First-principles data

Formula & Space group & System & Functional & Remark & Result & observed \\
\hline
Chevrel-phase Mo$_6$PbS$_8$ & - & +3% biaxial strain parallel to (0001), zero out-of-plane strain & DFT (PBEsol) & - & ⟨d$_{NN}$⟩ 2.435 Å; shortest Mo–neighbor distance in the first coordination shell 2.383 Å; longest Mo bond length in the first coordination shell 2.714 Å & - \\
Hf2SrBaO6 & Fm-3m, #225 & - & DFT-LDA & without LO-TO splitting & highest phonon wavenumber at q = 0 (without LO–TO splitting) 863 cm⁻¹ & - \\
Hg$_2$SSe & P3m1 & biaxially strained by -2.25% in the (0001) plane & PET-OMat-S (machine-learned potential) & - & strain energy 6.921 meV atom⁻¹; mean biaxial stress (tension positive) -1.727 GPa & - \\
orthorhombic potassium niobium oxide & - & strained +2.25% in shear between [100] and [010] & PBE0 & - & calculated bandgap energy 4.1 eV & - \\
Ag$_2$PdPbO$_4$ & I$\bar{4}$m2 & - & DFT (r2SCAN) & - & electronic DOS in a window of about ±0.2 eV centered on the Fermi energy 0.401 states/eV per atom & - \\
delta′-dititanium nitride & - & biaxially strained by +1.5% in the (001) plane & WC & - & calculated bandgap energy 0.0 eV & - \\
Zr$_2$Fe$_3$Ga & P6$_3$/mmc & +2.4% biaxial strain parallel to (10$\bar{1}$0), zero out-of-plane strain & SevenNet-l3i5 (machine-learned potential) & - & strain energy 15.89 meV atom⁻¹; mean biaxial stress (tension positive) 6.659 GPa & - \\
GaAl6N7 & R3m & +1.5% biaxial strain in the (0001) plane & DFT (PBEsol) & - & directional harmonic mean hole mass ⟨1/m$_h$*⟩⁻¹ 0.749 m₀; strain energy 6.874 meV atom⁻¹; mean biaxial stress (tension positive) 6.889 GPa & - \\
Ni$_2$PI & Cm & - & DFT (PBE) & - & calculated bandgap energy 0.0 eV & - \\
rutile titania & P4$_2$/mnm & biaxially strained by +1.2% in the (110) plane & HSEsol & - & calculated minimum direct band gap 3.183 eV & unstrained TiO2 (rutile, P42/mnm): smallest direct gap = 3.2 eV \\
ScInGa$_2$O$_6$ & Cm & - & DFT (PBE) & - & ΔE$_f$ -2.1 eV atom⁻¹ & - \\
Ga$_3$Sb$_2$PAs$_4$ & R3m & - & DFT (PBE) & - & volume per atom 28 A^3/atom & - \\
Al$_3$NSb$_2$ & P3m1 & - & TPSS & - & electronic DOS in a window of about ±0.2 eV centered on the Fermi energy 0.193 states/eV per atom & - \\
Hf$_3$TiN$_4$ & Pmm2 & uniaxial [001] strain of -0.75% & vdW-DF & doubtful & electronic DOS in a window of about ±0.2 eV centered on the Fermi energy 0.290 states/eV per atom & - \\
LaNi4Au & P-6m2 & - & DFT (PBEsol) & - & crystallographic density D$_x$ 10.34 g/cm³; ⟨d$_{NN}$⟩ 2.541 Å; lattice constant a 5.117 Å; unit-cell edge length c 4.040 Å; average nearest-neighbor distance at the 6-coordinate Au site 2.548 Å & - \\
LiSbBr$_4$ & - & two-dimensional crystal & DFT (PBEsol) & doubtful & directional harmonic mean hole mass ⟨1/m$_h$*⟩⁻¹ 1.016 m₀ & - \\